When a neutral vacancy on the platinum sublattice in hexagonal BaPtZn [P6<sub>3</sub>/mmc] (36-atom cell, from the pure elements) is calculated with PBEsol, the formation energy E<sub>f</sub> is 1.63 eV. We ran HSE06 on a neutral Pd vacancy (next to 1 Au and 11 Pd) in Pd4Au [Immm] (35-atom cell, Pd-rich) (remark: doubtful: it includes the strain energy of another functional's geometry) and found that its formation energy E<sub>f</sub> is 1.19 eV. When a neutral F vacancy in NaBiF6 [R-3] (32-atom cell, from the pure elements) is calculated with r²SCAN, the formation energy E<sub>f</sub> is 2.67 eV. We ran PET-MAD-S 1.6 (machine-learned potential) on a neutral Si vacancy (site 6 of 10) in Sn3GeSi10 [Cm] (42-atom cell, from the pure elements) and found that its formation energy E<sub>f</sub> is 2.23 eV. We ran r²SCAN on a neutral zirconium-on-scandium antisite defect in rhombohedral Sc<sub>2</sub>Hf<sub>2</sub>Zr [R-3m] (35-atom cell, from the pure elements) and found that its formation energy E<sub>f</sub> is -0.08 eV. We ran r²SCAN+SOC on a neutral vacancy on the ruthenium sublattice in tetragonal BaRuRhP<sub>2</sub> [I-4m2] (25-atom cell, from the pure elements) (remark: doubtful: it includes the strain energy of another functional's geometry) and found that its formation energy E<sub>f</sub> is 2.10 eV. When a neutral vacancy on the oxygen sublattice (site 2 of 3) in Ruddlesden–Popper Sr<sub>2</sub>LaMn<sub>2</sub>O<sub>7</sub> (48-atom cell, from the pure elements) is calculated with r²SCAN+rVV10 (remark: doubtful), the formation energy E<sub>f</sub> is 4.97 eV. When a neutral vacancy on the tantalum sublattice in hexagonal Ta<sub>2</sub>Fe<sub>3</sub>Sn [P6<sub>3</sub>/mmc] (36-atom cell, from the pure elements) is calculated with LDA (remark: doubtful: it includes the strain energy of another functional's geometry), the formation energy E<sub>f</sub> is 2.98 eV. When a neutral gallium-on-arsenic antisite defect (site 3 of 5) in monoclinic Ga<sub>7</sub>PAs<sub>5</sub>Sb [Cm] (42-atom cell, from the pure elements) is calculated with LDA (remark: doubtful: it includes the strain energy of another functional's geometry), the formation energy E<sub>f</sub> is 1.85 eV. We ran r²SCAN on a neutral vacancy on the germanium sublattice (next to 2 Ge and 2 Si) in orthorhombic ordered Si<sub>0.5</sub>Ge<sub>0.5</sub> [Imm2] (32-atom cell, Ge-rich) and found that its formation energy E<sub>f</sub> is 3.12 eV. We ran AM05 on a neutral vacancy on the lead sublattice (next to 3 Se and 3 Te) in rhombohedral ordered PbS<sub>0.25</sub>Se<sub>0.25</sub>Te<sub>0.5</sub> [R-3m] (32-atom cell, from the pure elements) (remark: doubtful: it includes the strain energy of another functional's geometry) and found that its formation energy E<sub>f</sub> is 2.41 eV. When a neutral vacancy on the zinc sublattice (site 3 of 3) in orthorhombic Sr<sub>5</sub>Zn<sub>6</sub> [Cmmm] (33-atom cell, Sr-rich) is calculated with r²SCAN, the formation energy E<sub>f</sub> is 0.40 eV. We ran mBEEF on a neutral Ni-on-Ge antisite (9-fold site) in Sc3Ni4Ge4 [Immm] (33-atom cell, from the pure elements) (remark: doubtful: it includes the strain energy of another functional's geometry) and found that its formation energy E<sub>f</sub> is 1.49 eV. We ran r²SCAN on a neutral gold interstitial in orthorhombic Sr<sub>2</sub>AuZn<sub>3</sub> [Fmmm] (36-atom cell, from the pure elements) and found that its formation energy E<sub>f</sub> is 0.18 eV. We ran r²SCAN+SOC on a neutral Ta-on-Se antisite in TaNb4Se2S2 [C2/m] (27-atom cell, from the pure elements) (remark: doubtful: it includes the strain energy of another functional's geometry) and found that its formation energy E<sub>f</sub> is 4.02 eV. When a neutral Mo-on-W antisite (next to 4 Mo and 4 W) in TaW2Mo [F-43m] (32-atom cell, from the pure elements) is calculated with HSE06 (remark: doubtful: it includes the strain energy of another functional's geometry), the formation energy E<sub>f</sub> is 0.10 eV. We ran r²SCAN on a neutral vacancy on the nitrogen sublattice (site 4 of 4) in orthorhombic ordered In<sub>1.5</sub>Al<sub>1.5</sub>BN<sub>4</sub> [Cmm2] (32-atom cell, from the pure elements) and found that its formation energy E<sub>f</sub> is 1.69 eV. We ran PBEsol on a neutral zirconium-on-copper antisite defect in orthorhombic Sc<sub>2</sub>ZrNiCu<sub>2</sub>Al<sub>3</sub> [Amm2] (36-atom cell, from the pure elements) and found that its formation energy E<sub>f</sub> is 2.51 eV. When a neutral vacancy on the carbon sublattice (site 3 of 3) in tetragonal HfTi<sub>5</sub>C<sub>3</sub>N<sub>3</sub> [P4mm] (48-atom cell, from the pure elements) is calculated with r²SCAN, the formation energy E<sub>f</sub> is 1.30 eV. We ran LDA on a neutral vacancy on the magnesium sublattice (next to 2 Al and 10 Mg) in hexagonal Mg<sub>14</sub>CuAl [P-6m2] (48-atom cell, from the pure elements) (remark: doubtful: it includes the strain energy of another functional's geometry) and found that its formation energy E<sub>f</sub> is 1.04 eV. When a neutral vacancy on the rhodium sublattice (site 2 of 3) in tetragonal La<sub>2</sub>YRh<sub>4</sub>Sb<sub>3</sub> [P-4m2] (30-atom cell, from the pure elements) is calculated with SevenNet-0 (machine-learned potential), the formation energy E<sub>f</sub> is 0.78 eV. We ran r²SCAN on a neutral vacancy on the strontium sublattice in rhombohedral SrGe<sub>2</sub> [R-3m] (24-atom cell, Ge-rich) (remark: doubtful) and found that its formation energy E<sub>f</sub> is 1.29 eV. We ran SevenNet-l3i5 (machine-learned potential) on a neutral Mn-on-Y antisite in BaYMnS4 [P21/m] (28-atom cell, from the pure elements) and found that its formation energy E<sub>f</sub> is 4.64 eV. When a neutral vacancy on the lithium sublattice in orthorhombic Cs<sub>2</sub>LiPO<sub>4</sub> [Cmc2<sub>1</sub>] (32-atom cell, from the pure elements) is calculated with PBEsol, the formation energy E<sub>f</sub> is 4.62 eV. When a neutral vacancy on the copper sublattice in tetragonal Ni<sub>4</sub>CuAl<sub>3</sub> [P4/mmm] (32-atom cell, from the pure elements) is calculated with r²SCAN, the formation energy E<sub>f</sub> is 1.29 eV. We ran PET-OMAD-S (machine-learned potential) on a neutral Sb-on-Au antisite (site 2 of 2) in Au3In2Sb [C2/m] (36-atom cell, from the pure elements) and found that its formation energy E<sub>f</sub> is 0.99 eV. When a neutral Rb vacancy in Rb2PdF3Cl [Amm2] (28-atom cell, from the pure elements) is calculated with PBEsol, the formation energy E<sub>f</sub> is 4.38 eV. When a neutral Al interstitial in In2Al4P5Sb [P3m1] (36-atom cell, from the pure elements) is calculated with PBEsol, the formation energy E<sub>f</sub> is 2.38 eV. We ran r²SCAN+D3(BJ)-ATM on a neutral vacancy on the indium sublattice (next to 1 In and 3 Se) in monoclinic In<sub>2</sub>GaSe<sub>3</sub> [C2/m] (36-atom cell, from the pure elements) (remark: doubtful: it includes the strain energy of another functional's geometry) and found that its formation energy E<sub>f</sub> is 3.31 eV. When a neutral vacancy on the tellurium sublattice (next to 4 Cd) in orthorhombic ordered Cd<sub>0.75</sub>Zn<sub>0.25</sub>S<sub>0.25</sub>Te<sub>0.75</sub> [Amm2] (32-atom cell, from the pure elements) is calculated with r²SCAN, the formation energy E<sub>f</sub> is 1.75 eV. When a neutral vacancy on the titanium sublattice (14-fold site) in tetragonal Ti<sub>3</sub>IrO [I4/mcm] (30-atom cell, from the pure elements) is calculated with MACE-MPA-0 (machine-learned potential), the formation energy E<sub>f</sub> is 2.06 eV. We ran HSE06 on a neutral missing nitrogen atom (site 3 of 3) in PbN3Cl [P21/m, no. 11] (40-atom cell, from the pure elements) and found that its formation energy E<sub>f</sub> is -0.05 eV.